Within r2SCAN, TiNb<sub>2</sub>Sn intermetallic in P4/mmm is found to have an imaginary dielectric function ε<sub>2</sub> (interband only) at 3 eV of 17 and an imaginary dielectric function ε<sub>2</sub> (interband only) at 5 eV of 10. Within r2SCAN, SrMg<sub>5</sub>Au<sub>3</sub> intermetallic in Cmcm is found to have an imaginary dielectric function ε<sub>2</sub> (interband only) at 0.5 eV of 102, an imaginary dielectric function ε<sub>2</sub> (interband only) at 0.75 eV of 55, an imaginary dielectric function ε<sub>2</sub> (interband only) at 1 eV of 33, an imaginary dielectric function ε<sub>2</sub> (interband only) at 1.25 eV of 24, an imaginary dielectric function ε<sub>2</sub> (interband only) at 1.5 eV of 17 and an imaginary dielectric function ε<sub>2</sub> (interband only) at 2 eV of 11.